- a free-standing (001) film of 6 cation layers cut from anatase (I41/amd) TiO2, at -2% biaxial strain, bare: HSE06 on r2SCAN+rVV10 geometries (remark: this method missed its lab check; the k-mesh can miss a band edge) ionisation energy (from the bulk band edge, mean of both faces) 8.14 eV
- NiSi (Pnma), Ru migration by the vacancy mechanism, on Ni's site, paired with a vacancy of Ni, axes b < a < c: RPBE on r2SCAN geometries (remark: not checked against measurements) solute-vacancy binding energy (positive if they attract) 0.06 eV
- the aqueous cleavage of the Si-Si bond of Si(OH)3-SiH3 (a cluster model of silicon) by H3PO4, 3 further explicit waters, etchant at 1 mol/L, associative path: B3LYP-D4/C-PCM (remark: this method missed its lab check) Gibbs energy rise at 25 °C (between the two points that set ωB97M-V's barrier) 103.4 kJ/mol
- the aqueous cleavage of the Si-O bond of Si(OSiH3)F2-OSiH3 (a cluster model of SiO2) by water, 3 further explicit waters, in pure water, associative path: ωB97M-V/C-PCM//B3LYP-D4 (remark: this method missed its lab check; in ωB97M-V/SMD it lies below a neighboring minimum, so is no barrier from that side) Gibbs energy of the second transition state relative to the separated reactants (H transfer, 25 °C) 40.9 kJ/mol
- otherwise H-saturated Si(110), reaction SiH2Cl2(g) → SiH2Cl* + Cl* (dissociative adsorption) at two bonded surface atoms (bare Si and bare Si), 1.25 nm² slab cell: r2SCAN+rVV10 (remark: this method missed its lab check on barriers) activation barrier (from the adsorbed state) 0.05 eV, transition-state energy (relative to the separated reactants) -0.34 eV, reverse barrier 1.94 eV, overall barrier (largest rise from any state to a later one) 0.05 eV
- interstitial N at the Σ5(310)[001] STGB in CsCl-type NiAl, areal solute density 1.29 atoms/nm²: r2SCAN (remark: not checked against measurements) segregation energy from the same sort of site in bulk NiAl (negative if bound) (most stable site) -1.37 eV
- clean (0001) surface of ruthenium, F atom (bonded to C; one of 3 alike) of intact adsorbed CF3, surface coverage 0.99 nm⁻²: r2SCAN ΔSCF on r2SCAN+rVV10 geometries (remark: not checked against measurements) core-level F 1s binding-energy shift (relative to F bonded to H in gaseous HF, after adding the adsorbate-free surface's work function) -3.41 eV, initial-state part of the F 1s shift (relative to F bonded to H in gaseous HF, after adding the adsorbate-free surface's work function) 1.38 eV, final-state (screening) part of the F 1s shift (relative to F bonded to H in gaseous HF, after adding the adsorbate-free surface's work function) -4.79 eV
- Cu in fcc Ir (at the Σ3 (112)[1-10] STGB), substitutional (Ir replaced), solute loading 1.38 atoms per nm²: r2SCAN + Landauer transport (remark: this method missed its lab check on pure metals' clean boundaries; may not be converged) specific resistance added to the clean boundary's 0.087 fΩ m², specific resistance 0.661 fΩ m², mean electron reflection probability 56.9 %, Landauer conductance per area 0.8600 ×10¹⁵ S/m²
- oxygen vacancy in amorphous gallium–zinc oxide (Ga:Zn atomic ratio 1:1), realization no. 7 of the 162-atom cell: HSE06 + transition-state theory with r2SCAN prefactors (remark: a learned potential made the glass; not checked against measurements) log10 of the defect's diffusivity in cm²/s (at 100 °C, Fermi level at the conduction band minimum, with trapping at charge 0) -27.5, log10 of the defect's diffusivity in cm²/s (at 200 °C, Fermi level at the conduction band minimum, with trapping at charge 0) -21.7, log10 of the defect's diffusivity in cm²/s (at 300 °C, Fermi level at the conduction band minimum, with trapping at charge 0) -18.0, log10 of the defect's diffusivity in cm²/s (at 400 °C, Fermi level at the conduction band minimum, with trapping at charge 0) -15.4
- zinc-blende gallium(III) arsenide (F-43m), carbon at an interstitial site, charge 0, spin 1, about Cs symmetry, nucleus: Ga with 1 C at 1.97 Å and 3 As at 2.43 to 2.54 Å, 1.97 Å from the atom with the most spin, the higher in isotropic coupling's size of 2 such: r2SCAN on HSE06 geometries (remark: the isotropic part lacks core polarization; in a test radical the isotropic part was over 25% off the all-electron value) isotropic ⁶⁹Ga hyperfine coupling a 93.5 MHz, axial ⁶⁹Ga hyperfine coupling b (A∥ = a + 2b) 3.86 MHz
- periclase (magnesia), nitrogen substituting for oxygen, in the q = -1 charge state: r2SCAN displacement of N from the lattice site 0.00 Å
- gas-phase ion-pair formation e⁻ + Te(SiMe3)Cl → TeCl⁻ + SiMe3⁺ + e⁻: CCSD(T)//ωB97X-D3(BJ) (remark: not checked against measurements) thermochemical threshold energy at 0 K 6.77 eV
- a-InGaZnO4 at a low density of 5.53 g/cm³, H atom (neighbours Zn at 1.79 Å (which has 4 O), Zn at 1.82 Å (4 O); nearest O at 2.42 and 2.57 Å) with the most spin in its sphere at interstitial H (charge 0; as H on metal; nearest metals Zn at 1.8 Å, Zn at 1.8 Å, Zn at 3.4 Å, Zn at 3.4 Å and Ga at 3.5 Å): HSE06 on r2SCAN geometries (remark: a learned potential made the glass; this form is never the stable one in HSE06) isotropic ¹H hyperfine coupling 1005 MHz, principal ¹H hyperfine value (smallest in size) 1003 MHz, principal ¹H hyperfine value (middle in size) 1004 MHz, principal ¹H hyperfine value (largest in size) 1007 MHz
- amorphous Mo36Si18N46, without spin, neighbours within 0.45 Å of the summed covalent radii: r2SCAN (remark: a learned potential made the glass) mean number of Mo neighbours of Mo 6.62, mean number of N neighbours of Mo 3.88, mean number of Si neighbours of Mo 1.39, mean number of Mo neighbours of N 2.99, mean number of Si neighbours of N 1.30, mean number of Mo neighbours of Si 2.78
- CH3CH* + O* → CH3C* + OH* on Rh(111): RPBE//rev-vdW-DF2 (remark: not checked against measurements) reaction energy (each species adsorbed separately) -0.45 eV
- C (Fd-3m), (111) surface, 18.5 Å slab, cut between atomic planes 1.54 Å apart, reconstructed in a cell of 2.52 × 4.36 Å: r2SCAN (remark: may be a surface state) depth of the highest filled level below the vacuum level 5.00 eV
- bare TiN(100) slab, reaction [C4H9S]* + Mo(NMe2)4 → NMe2* + [C4H9S]Mo(NMe2)3 (Mo(NMe2)4 = tetrakis(dimethylamido)molybdenum) at a full inhibitor layer of butanethiol (bound by BuSH → C4H9S* + ½ H2; 5.6 per nm²), less one molecule per cell,, A = 1.78 nm², P = 10 Pa: transition-state theory on rev-vdW-DF2//r2SCAN+rVV10 (remark: not checked against measurements; from a constrained structure, not a true saddle; its electronic state is in doubt; the reference layer relaxed to a lower form; with estimated vibrations) Arrhenius activation energy of the reaction from the adsorbed state (250 °C) 4.09 eV, log10 of the rate constant of the reaction from the adsorbed state in s⁻¹ (250 °C) -31.4, log10 of the reaction probability per collision (250 °C) -44.8
- CHCHCCHCH* dissociation into CHCHCCH* and CH* on the Co/Si-terminated CoSi2(110) surface: optB88-vdW//rev-vdW-DF2 (remark: the same calculation in rev-vdW-DF2 missed its lab check) activation barrier from the adsorbed reactant 1.77 eV
- tetragonal (P42/nmc) phase of Hf0.5Zr0.5O2 doped with Mg on 3.12% of cation sites, with 1.56% of the O sites vacant for charge compensation, coherent with the (001) plane of the polar phase at -1% biaxial strain, in its own most stable orientation, one SQS supercell (Zr16Hf15MgO63): HSE06 on r2SCAN+rVV10 geometries (remark: not checked against measurements) calculated band gap (counting any defect levels) 5.7 eV
- wurtzite AlN doped with In (16.7% of all cation sites), with the dopants restricted to alternating c-planes, Al40In8N48 cell at its equilibrium lattice parameters: HSE06 (remark: the same calculation in r2SCAN+rVV10 missed its lab check) optical permittivity perpendicular to c 4.46, optical permittivity along c 4.65
- free-standing ZrO2 slab (parent phase: antipolar orthorhombic Pbca, orientation: (211), cation layers: 5), indices for (a, b, c) = (10.1, 5.3, 5.1) Å, 4 H2O(ads) per 91 Å² on each side: LDA on r2SCAN+rVV10 geometries (remark: the same calculation in r2SCAN+rVV10 missed its lab check) surface energy (mean of both faces, relative to the crystal and free H2O at 0 K) 0.2 J/m², energy change from the bare film (per H2O taken up, negative if favorable) -1.750 eV
- an O vacancy near the interface of amorphous Al2O3 on amorphous InGa3Zn2O8, 0.3 Å into the amorphous InGa3Zn2O8 from interface 1, total charge 0, reaction: the O vacancy + H2 → 2 H on its cations: HISS + transition-state theory with a kT/h prefactor (remark: one path at one site in one model; not checked against measurements) log10 of the zero-point-corrected forward rate per second (at 125 °C) -5.5, log10 of the zero-point-corrected forward rate per second (at 400 °C) 2.2
- SiCl4 on the dehydroxylated, siloxane-bridged α-quartz SiO2(0001) surface, molecular adsorbate, areal density 0.70 nm⁻²: r2SCAN+rVV10 (remark: not checked against measurements) adsorption energy (negative if bound) -0.34 eV
- non-crystalline Al2O3 with 7.2 surface OH groups per square nanometer, reaction O-H* + MoO2Cl2 → O-MoO2Cl* + HCl at a full inhibitor layer of butylamine (bound by BuNH2 + OH* → C4H10N* + H2O; 3.6 per nm²), less one molecule per cell,, A = 1.11 nm², P = 10 Pa: transition-state theory on HSE06-D3(BJ)//r2SCAN+rVV10 (remark: not checked against measurements; one patch of a glass that a learned potential made; the separated products may be too high; the slab has a lower form; with estimated vibrations) Arrhenius activation energy of desorption of the gaseous product (400 °C) 0.65 eV, log10 of the rate constant of desorption of the gaseous product in s⁻¹ (400 °C) 10.8
- bare Pt(111) slab, one impact of a neutral 4 eV Xe atom, 45° off-normal incidence, aimed along a line 1.71 Å from one top-layer Pt atom and 0.47 Å from another, substrate temperature 0 K, depths relative to the highest substrate atom, negative above it: r2SCAN molecular dynamics (remark: one trajectory, not a mean) gain in potential energy (at 1.3 fs) -0.06 eV, gain in potential energy (at 27.2 fs) -0.09 eV, gain in potential energy (at 53.7 fs) -0.11 eV, gain in potential energy (at 80.2 fs) -0.04 eV, gain in potential energy (at 107.2 fs) 0.27 eV, gain in potential energy (at 136.2 fs) 1.29 eV
- polar orthorhombic (Pca21) HfO2 with Zr on 50% of the cation sites, stress-free, one quasi-random Hf16Zr16O64 cell, uniform polarization reversal with oxygen crossing the cation planes, through Pbcm: HSE06 on r2SCAN+rVV10 geometries calculated band gap (at the transition state) 5.7 eV
- Pt(MeCp)Me3 adsorbed on β-Si3N4(0001) with 6.0 OH and 6.0 NH per nm², molecular adsorbate, areal density 0.67 nm⁻²: RPBE-D3//r2SCAN+rVV10 (remark: not checked against measurements; the surface is metastable, as it has a lower form) adsorption energy (negative if bound) -0.62 eV
- amorphous indium gallium zinc oxide with an atomic ratio of In:Ga:Zn = 5:1:3, O atom (bonded to 2 In and 2 Zn; 3.88 Å from the defect) at interstitial H (charge +1; as a hydroxyl; nearest metals Zn at 2.4 Å, In at 2.7 Å, Ga at 2.8 Å, In at 2.8 Å and Zn at 3.0 Å): LAK on r2SCAN geometries (remark: such values missed their lab check; a learned potential made the glass) quadrupole coupling C_Q of ¹⁷O 2.03 MHz
- wurtzite ZnO (P63mc), Se on O's site, charge +1, spin 1/2, about C1 symmetry, nucleus: Zn with 3 O at 1.92 to 1.93 Å and 1 Se at 2.49 Å, 2.49 Å from the atom with the most spin: DD-PBE0 on HSE06 geometries (remark: the isotropic part lacks core polarization) isotropic ⁶⁷Zn hyperfine coupling a -40.0 MHz, axial ⁶⁷Zn hyperfine coupling b (A∥ = a + 2b) 7.48 MHz
- the Σ5 (430)/(100)[001] asymmetric tilt grain boundary in CsCl-type IrAl: RPBE (remark: not checked against measurements) work of separation 2.86 J/m²
- Mo(acac)3* decomposition to Mo(CH3C(O)CC(CH3)O)(acac)2* and H* over Mo(110), acac: acetylacetonate: r2SCAN+rVV10//rev-vdW-DF2 (remark: this method puts whole depositions too far uphill) reaction energy (each species adsorbed separately) -0.18 eV
- WCl5 adsorbed on hydroxylated monoclinic HfO2(-111), with 2.3 terminal OH and 2.3 bridging OH per nm², coverage 0.76 per nm², reacted: split into WCl4 (on Hf and O) and Cl (on Hf), 1 W-Cl bond opened: RPBE-D3//r2SCAN+rVV10 (remark: not checked against measurements; other products may be lower) reactive adsorption energy from the gas (negative if exothermic) -2.96 eV